First-principles data

HSE06-D3(BJ)//r2SCAN+rVV10 gives the reaction Sb(CH3)3(g) → Sb(CH3)2* + CH3* (dissociative adsorption; Sb(CH3)2 goes to the Ga atom and CH3 to the As atom) at the two atoms of one dimer (bare Ga and bare As) on GaAs (001) (clean, c(4x4) alpha phase) (dimer at the centre of its block, simulation cell of 1.28 nm²) (remark: r2SCAN+rVV10 missed its lab check on barriers; a lower path may exist) an activation barrier relative to the adsorbed state of 2.59 eV, an ETS relative to separated reactants of 1.11 eV and an activation energy of the reverse reaction of 2.54 eV.

rev-vdW-DF2//r2SCAN+rVV10 predicts that the reaction O-H* + TiCp(OMe)3 → O-Ti(C5H5)(OMe)2* + MeOH (first ligand exchange) on (101) surface of α-cristobalite SiO2 with 4.9 Q³ silanols per nm² (in-plane supercell area of 1.63 nm²) (remark: r2SCAN+rVV10 missed its lab check on barriers) has an energy barrier relative to the adsorbed reactants of 0.49 eV, a TS energy relative to isolated reactants of -0.73 eV, an Ea,rev (from adsorbed products) of 0.60 eV and a largest energy rise from any state to any later state along the reaction coordinate, including product desorption of 0.63 eV.

rev-vdW-DF2//r2SCAN+rVV10 gives the etch step (*N)2(*NH)SiBr + HF(g) → (*N)2SiBrF···*NH2 (HF adding across the Si-N back bond (to *NH)) on β-Si3N4(0001) with 6.0 × 10¹⁴ NH2/cm² and 6.0 × 10¹⁴ NH/cm² (simulation cell of 1.50 nm²) (remark: r2SCAN+rVV10 missed its lab check on barriers; a higher saddle may lie on the way) an activation barrier relative to the adsorbed reactants of 1.50 eV.

PBE0-D3(BJ) on r2SCAN+rVV10 geometries predicts that the reaction Ge-Ge + CH3OH → Ge-OCH3 + H-Ge of one molecule with one Ge-Ge bond in amorphous GeSe (at one 2.72 Å bond picked as typical, with the attacked Ge bonded to 2 Se and 1 Ge, and the leaving Ge to 2 Se and 2 Ge at angles of 114°, 115° and 127° to the bond) (remark: barely checked against measurements; a learned potential made the glass; probably about 0.2 eV too low, to judge by coupled cluster on molecules) has a barrier height from the molecule's lowest-energy configuration adjacent to the bond of 1.33 eV.

HSE06-D3(BJ)//r2SCAN+rVV10 predicts that the reaction GeH4(g) → GeH3* + H* (dissociative adsorption; GeH3 goes to the N atom and H to the Al atom) at two bonded surface atoms (bare Al and bare N) on bare AlN(10-10) surface (A = 1.23 nm² per surface cell) (remark: r2SCAN+rVV10 missed its lab check on barriers) has an activation barrier relative to the adsorbed state of 0.24 eV, an ETS relative to separated reactants of -0.44 eV and an activation energy of the reverse reaction of 1.81 eV.

r2SCAN+rVV10 predicts that the ligand transfer F* + BF2Cl → Cl* + BF3, which hands Cl to a top La atom (originally bonded to 9 F) on LaF3(0001) (1.33 nm² cell) (remark: this method missed its lab check on barriers; a higher saddle may lie on the way; a lower path may exist) has an activation barrier relative to the adsorbed state of 0.33 eV, a transition state energy with respect to the separated reactants of -1.05 eV and an Ea,rev (from the adsorbed products) of 0.22 eV.

ωB97M-V//r2SCAN+rVV10 gives the reaction Si2H6(g) + H* → Si2H5* + H2(g) (exchange with a surface group; the molecule's Si atom gives one of its own H atoms to the leaving group, and takes the surface's) at a surface Ge atom on Ge(110)-H surface (A = 1.36 nm² per surface cell) (remark: not checked against measurements) an activation barrier relative to the adsorbed state of 2.20 eV, an ETS relative to separated reactants of 1.91 eV, an activation energy of the reverse reaction starting from the adsorbed products of 2.30 eV and an overall barrier height, largest energy difference between any state and a later, higher one, counting desorption of 2.20 eV.

rev-vdW-DF2//r2SCAN+rVV10 gives the reaction Bi (adatom) + As (top layer) → Bi (top layer) + As (adatom) (an adatom's exchange into the top layer) on bare InAs(110) surface (A = 1.57 nm² per surface cell) (remark: not checked against measurements) an Ea of 0.74 eV and a reverse barrier relative to an intermediate state of 0.44 eV.

rev-vdW-DF2//r2SCAN+rVV10 gives the reaction O-H* + WF6 → O-WF5* + HF (first ligand exchange) on TiN(111), with a full layer of O in the places of the next N, and H on one O in three (0.93 nm² cell) (remark: r2SCAN+rVV10 missed its lab check on barriers) an activation barrier relative to the adsorbed state of 0.79 eV, an ETS relative to separated reactants of 0.03 eV, an activation energy of the reverse reaction starting from the adsorbed products of 0.45 eV and an overall barrier height, largest energy difference between any state and a later, higher one, counting desorption of 0.79 eV.

RPBE//r2SCAN+rVV10 predicts that the reaction GeH3C4H9(g) → GeH2C4H9* + H* (dissociative adsorption) at neighbouring atoms of two dimers in one row (bare Si and bare Si) on otherwise H-covered Si(001)-2×1 (2.36 nm² cell) (remark: r2SCAN+rVV10 missed its lab check on barriers; the saddle may be that of another motion) has an activation barrier relative to the adsorbed state of 0.00 eV, an ETS relative to separated reactants of 0.09 eV, an activation energy of the reverse reaction of 2.12 eV and an Ea,overall (largest energy increase from any state to a later one) of 0.09 eV.

RPBE//r2SCAN+rVV10 predicts that the reaction N (adatom) + Si (top layer) → N (top layer) + Si (adatom) (an adatom's exchange into the top layer) on clean Si0.75Ge0.25(001)-(2×1) surface, pseudomorphically strained to Si (−1.0% strain) (A = 2.36 nm² per surface cell) (remark: not checked against measurements; may be too high, as neighbouring dimers tilt alike at a saddle; one random arrangement of the alloy) has an Ea of 0.79 eV and a reverse activation energy, taken as the largest rise from a minimum to a saddle point of 0.27 eV.

rev-vdW-DF2//r2SCAN+rVV10 predicts that the ligand transfer O* + SO2Cl2 → O-SO2Cl* + Cl*, which hands Cl to a top Hf atom (originally bonded to 5 O) on adsorbate-free amorphous HfO2 (surface area of 1.19 nm² per cell) (remark: not checked against measurements; one patch of a glass that a learned potential made) has an activation barrier relative to the adsorbed state of 0.43 eV and a transition state energy with respect to the separated reactants of -0.36 eV.

HSE06-D3(BJ)//r2SCAN+rVV10 gives the etch step (*Ge)GeCl3 + *Si-Cl → *Ge-*Si + GeCl4(g), where the two that stay were already bonded before the step (GeCl4 leaving, with a neighbour's Cl; once the site has reacted with 2 HCl) on Si0.5Ge0.5(100)-(2×1), with one Cl on each dimer atom (at the Ge that starts bonded to Cl at 2.15, Cl at 2.15, Cl at 2.16 and Ge at 2.49 Å, whose 2.49 Å bond breaks, 1.22 nm² cell) (remark: r2SCAN+rVV10 missed its lab check on barriers; includes the strain of a crowded layer; its electronic state is in doubt; one random arrangement of the alloy) an Ea of 1.73 eV.

r2SCAN+rVV10 predicts that the reaction TiCl4 → TiCl3* + Cl* (dissociative adsorption) on bare β-Ga2O3(010) (A = 1.37 nm² per surface cell) (remark: this method missed its lab check on barriers; a higher saddle may lie on the way; a lower path may exist; other bonds change too; the saddle covers only a later part of the step) has an activation barrier relative to the start of the reaction pathway of 0.02 eV and an ETS relative to separated reactants of -3.38 eV.

r2SCAN+rVV10 predicts that the etch step *NbO + *F → NbOF(g) (the Nb is an adatom, and takes F from the terrace) on Nb(110) with 0.8 F per nm² on its terrace (1.23 nm² cell) (remark: not checked against measurements; a higher saddle may lie on the way) has an Ea of 0.37 eV.

r2SCAN on r2SCAN+rVV10 geometries gives the reaction Al-O + NH3 → Al-NH2 + H-O of one molecule with one Al-O bond in non-crystalline Al3O3N (at one 1.78 Å bond picked for a low transition state and for a low product, with the attacked Al bonded to 4 O and 1 N, and the leaving O to 3 Al at angles of 131° and 134° to the bond) (remark: barely checked against measurements; a learned potential made the glass; other bonds change too; probably about 0.2 eV too low, to judge by coupled cluster on molecules; the search is unsure in glasses with a metal; includes the molecule's move from another atom, where it may react more easily; the attacked bond doesn't fully break) a barrier height from the molecule's lowest-energy configuration adjacent to the bond of 0.72 eV.

r2SCAN+rVV10 gives the reaction NH2N(CH3)2(g) → NH2* + N(CH3)2* (dissociative adsorption; NH2 goes to the In atom and N(CH3)2 to the N atom) at two bonded surface atoms (bare In and bare N) on bare InN(10-10) surface (A = 1.61 nm² per surface cell) (remark: this method missed its lab check on barriers; a carrier lies partly on the slab's underside; a higher saddle may lie on the way) an activation barrier relative to the adsorbed state of 2.53 eV, an ETS relative to separated reactants of 0.46 eV and an activation energy of the reverse reaction of 2.80 eV.

ωB97M-V//r2SCAN+rVV10 predicts that the ligand transfer F* + SiH4 → H* + SiH3F, which hands H to a top Zn atom (originally bonded to 4 F and 1 O) on fluorinated wurtzite ZnO(10-10) with 11.9 F/nm² (surface area of 1.34 nm² per cell) (remark: r2SCAN+rVV10 missed its lab check on barriers; the surface is metastable, as it has a lower form) has an activation barrier relative to the adsorbed state of 0.72 eV, a transition state energy with respect to the separated reactants of 0.40 eV, an Ea,rev (from the adsorbed products) of 0.88 eV and a maximum energy climb along the path through desorption, from any state to a later one of 0.72 eV.

r2SCAN+rVV10 predicts that the reaction Si2H6(g) → SiH3* + SiH3* (dissociative adsorption; SiH3 goes to the In atom and SiH3 to the P atom) at two bonded surface atoms (bare In and bare P) on clean InP(111)A-2×2 (1.80 nm² cell) (remark: this method missed its lab check on barriers) has an activation barrier relative to the adsorbed state of 1.34 eV, an ETS relative to separated reactants of 0.94 eV, an activation energy of the reverse reaction of 1.45 eV and an Ea,overall (largest energy increase from any state to a later one) of 1.34 eV.

ωB97M-V//r2SCAN+rVV10 predicts that the reaction O-H* + O-In(NMe2)2* → (O)2In(NMe2)* + HNMe2 (later ligand exchange; following O-H* + In(NMe2)3 → O-In(NMe2)2* + HNMe2; the grafted In is bonded to two O of the surface) on hydroxylated bixbyite In2O3(111) surface with a bridging OH density of 3.4 nm⁻² (A = 1.78 nm² per surface cell) (remark: r2SCAN+rVV10 missed its lab check on barriers) has an Ea of 0.16 eV and an activation energy of the reverse reaction starting from the adsorbed products of 0.12 eV.

rev-vdW-DF2//r2SCAN+rVV10 gives the reaction O-H* + O-WCl4* → (O)2WCl3* + HCl (later ligand exchange; following O-H* + WCl5 → O-WCl4* + HCl; the grafted W is bonded to one O and one OH of the surface) on a-InGaZnO4 with 6.9 OH/nm² (A = 1.16 nm² per surface cell) (remark: r2SCAN+rVV10 missed its lab check on barriers; may be largely strain; one patch of a glass that a learned potential made; other bonds change too; the initial surface has a lower form; the reference surface relaxed to a lower form; the saddle covers only part of the step; the starting fragment isn't quite the equation's) an Ea of 0.56 eV.

r2SCAN+rVV10 predicts that the reaction SiH2Cl2(g) + H* → SiH2Cl* + HCl(g) (exchange with a surface group; the two bonds swap partners) at a surface Si atom on H-terminated 3C-SiC(001)-(2×1) (A = 1.52 nm² per surface cell) (remark: not checked against measurements) has an activation barrier relative to the adsorbed state of 2.61 eV, an ETS relative to separated reactants of 2.30 eV, an activation energy of the reverse reaction starting from the adsorbed products of 1.52 eV and an overall barrier height, largest energy difference between any state and a later, higher one, counting desorption of 2.61 eV.

RPBE//r2SCAN+rVV10 gives the etch step *WF5 + *F → WF6(g) (the W is an adatom, and takes F from the terrace) on W(110) with 0.9×10¹⁴ cm⁻² F adsorbed on the terrace (surface area of 1.13 nm² per cell) (remark: not checked against measurements; a higher saddle may lie on the way; its electronic state is in doubt; the initial surface has a lower form; the path was followed in a higher electronic state; the saddle may be that of another motion) an Ea of 1.71 eV.

ωB97M-V//r2SCAN+rVV10 predicts that the reaction Si2H6(g) + H* → Si2H5* + H2(g) (exchange with a surface group; the molecule's Si atom gives one of its own H atoms to the leaving group, and takes the surface's) at a surface Sn atom next to Ge on H-passivated Ge(001)-(2×1) (A = 2.56 nm² per surface cell) (remark: not checked against measurements) has an activation barrier relative to the adsorbed state of 2.32 eV, an ETS relative to separated reactants of 1.85 eV, an activation energy of the reverse reaction starting from the adsorbed products of 2.45 eV and an overall barrier height, largest energy difference between any state and a later, higher one, counting desorption of 2.32 eV.